DFT results

WMoGe2Si2 (P4/mmm)
functional: rev-vdW-DF2
density of states N(E) averaged over approximately EF ± 0.2 eV: 0.142 states/eV per atom

HfTi3Ga2(110) slab (Pmc21), 9.5-Å-thick slab
functional: HSE03
density of states N(E) averaged over approximately EF ± 0.2 eV: 0.765 states/eV per atom

Pt2CuZn(11-20) slab (R-3m), 6.9-Å-thick slab
functional: r2SCAN
density of states N(E) averaged over approximately EF ± 0.2 eV: 0.630 states/eV per atom

VMo4(0001) slab (R-3m), 8.9-Å-thick slab
functional: HSE06
density of states N(E) averaged over approximately EF ± 0.2 eV: 0.691 states/eV per atom